The H–C complex (H_{i}–C_{Si}) in β-trisilicon tetranitride (charge 0, spin 1/2, about Cs symmetry, nucleus: N with 1 C at 1.47 Å and 2 Si at 1.77 to 1.80 Å, 1.47 Å from the atom with the most spin, mean of 2 alike) was studied in DD-PBE0 on HSE06 geometries (remark: this charge is never the stable one), where its isotropic ¹⁴N hyperfine coupling a equals 6.92 MHz, its axial ¹⁴N hyperfine coupling b (A∥ = a + 2b) equals 3.19 MHz and its net spin on the atom (in its Voronoi cell) equals 0.061 electrons.